First-principles data

trigonal Ga₃B₃N₅P (space group P3m1, #156) (with the lattice vectors of Ga₃B₃N₅As) was studied in rev-vdW-DF2, where its mean nearest-neighbour distance equals 1.754 Å and its mean distance d_avg of the 3 nearest atoms from the P site equals 1.754 Å.
Within PET-OMat-S (machine-learned potential), orthorhombic Mn₂CoPtNi₄ (space group Pmm2, #25) is found to have a min. optical phonon freq. at Γ (imag. as negative) of 118.8 1/cm.